Co2IrPd6 (P-3m1) was studied in DFT-r2SCAN (remark: the magnetic order is undecided), where its largest local moment equals 2.14 μB, its volume magnetization μ_0M equals 0.00 T, its magnitude of the spin polarization at the Fermi level equals 0.00 % and its FM stabilisation energy against the most favourable competing order equals -0.8 meV per magnetic atom.
Within r2SCAN+U, orthorhombic CoCrO4 (No. 63) is found to have a largest local moment of 2.58 μB, a volume magnetization μ_0M of 0.00 T and a FM stabilisation energy against the most favourable competing order of -6 meV per magnetic atom.
monoclinic Ba8Ta14WTcO48 (No. 5) was studied in DFT-r2SCAN (remark: the magnetic order is undecided), where its largest local moment equals 1.72 μB.
Within DFT-r2SCAN, Fe2RuRh3Sn2 (Pn-3m) is found to have a largest local moment of 3.39 μB, a volume magnetization μ_0M of 0.81 T, a magnitude of the spin polarization at the Fermi level of 54 % and a FM stabilisation energy against the most favourable competing order of 24 meV per magnetic atom.